Simulation summary

orthorhombic HfSn2SiO8 (Pmmn) was studied in mBJ, where its theoretical band gap equals 3.77 eV.
CaNiSnGe2 (I4mm) was studied in DFT (PBEsol), where its theoretical band gap equals 0.00 eV.
A 2D slab of PbFCl was studied in HSE03, where its theoretical band gap equals 4.34 eV.
orthorhombic InAlPSb (P2221) was studied in PBE0-1/3, where its theoretical band gap equals 2.00 eV.